First-principles data

gallium aluminum phosphide (Ga$_{3}$AlP$_{4}$) [P$\bar{4}$3m], K$_{\mathrm{Ga}}$, an ordered alloy
functional: DFT-r2SCAN
remark: this charge state isn't settled
nearest-neighbor K-P distance (charge state +1): 2.82 angstrom
distance of the K atom from the lattice site, charge +1: 0.64 angstrom